compound; symmetry; system; functional; remark; result
L12 VPd3; -; (111) biaxial strain, ε_∥ = +2.4%, ε_⊥ = 0; MEAM (force field); not the ground state; lowest ω_opt(Γ) (< 0 if imaginary) 122.2 cm^-1
Cd4SSeTe2; Amm2, No. 38; -; DFT (PBEsol); -; "S-wave velocity of the polycrystalline material 1.619 km/s; Debye temperature (elastic) 174.5 K"